{"formula": "surface reaction AlH(CH3)Cl_ads → AlH(CH3)_ads + Cl_ads on RhAl(110), Al/Rh termination", "xc": "harmonic transition-state theory on rev-vdW-DF2", "remark": "this method missed its lab check on barriers", "log10(k1/s⁻¹), forward step, T = 200 °C": 11.7, "log10(k1/s⁻¹), forward step, T = 300 °C": 11.9, "log10(k1/s⁻¹), forward step, T = 400 °C": 12.1, "log₁₀ of the surface reaction probability per collision from the gas phase at 300 °C": 0.0}
{"formula": "a-SiO2 (4.1 OH/nm²)", "case": "reaction O-H* + RuCpEt(CO)2 → O-Ru(C5H5)(CO)2* + C2H6 (RuCpEt(CO)2 = dicarbonyl(cyclopentadienyl)(ethyl)ruthenium), A = 1.45 nm² per cell", "xc": "rev-vdW-DF2//r2SCAN+rVV10", "remark": "not checked against measurements; one patch of a glass that a learned potential made; the slab has a lower form", "reaction energy to the adsorbed products, relative to the separated reactants [eV]": -1.27, "overall reaction energy, separated reactants to separated products [eV]": -1.12, "E_des of the gaseous product [eV]": 0.16}
{"formula": "COOH* ⟶ CO2* + H* dissociation on the mixed Ru/Si-terminated (110) facet of RuSi (CsCl type)", "xc": "rev-vdW-DF2", "remark": "not checked against measurements", "ΔE of reaction with adsorbates at infinite separation [eV]": 0.12}
{"formula": "Te substituting for Cu at the Σ5 (310)[001] symmetric tilt grain boundary in fcc Cu", "case": "one Te atom per 0.20 nm² of boundary, pulled along its normal at 0 K with the lateral lattice held, 40-site bicrystal 3.6 Å across at its narrowest with boundaries 12 Å apart", "xc": "DFT-PBEsol", "remark": "not checked against measurements; usually a few % past an instability", "ideal strength in tension, taken as the highest normal stress [GPa]": 12.4}
{"formula": "an N vacancy in a stack of monoclinic HfO2(001) between TaN(001) electrodes", "case": "4.2 Å inside the electrode from interface 1, at a site bonded to 6 Ta, 7.5×10¹³ per cm²", "xc": "LAK", "remark": "one site in one model; not checked against measurements", "E_form (EF = electrode Fermi level, μ referenced to molecular N2) [eV]": 1.01}
{"formula": "gas-phase dissociation Mg(OH)(OtBu)⁻ → Mg(OtBu)⁻ + OH", "xc": "ωB97M-V//ωB97X-D3(BJ)", "remark": "not checked against measurements", "dissociation energy D_0 [eV]": 3.65}
{"formula": "amorphous indium-gallium oxide (3:1 In:Ga)", "case": "Ga atom (bonded to 4 O; to 5 O without the defect; 2.30 Å from the defect) at an O vacancy (charge +2; the missing O was bonded to 3 In and 1 Ga; nearest metals In at 2.2 Å, Ga at 2.3 Å, In at 2.3 Å, In at 2.8 Å and Ga at 3.1 Å)", "xc": "HSE06 on r2SCAN geometries", "remark": "such values missed their lab check; a learned potential made the glass", "C_Q(⁷¹Ga) [MHz]": 18.5}
{"formula": "the reaction CCHCCHCC* → CCHCC* + CHC* on Ru(10-15)", "xc": "harmonic transition-state theory on optB88-vdW//rev-vdW-DF2", "remark": "the same calculation in rev-vdW-DF2 missed its lab check on barriers", "log10(k1/s⁻¹), forward step, T = 200 °C": 3.7, "log10(k1/s⁻¹), forward step, T = 300 °C": 5.3, "log10(k1/s⁻¹), forward step, T = 400 °C": 6.5, "300 °C reverse rate constant per site at unit coverages, log10(k/s⁻¹)": -0.4}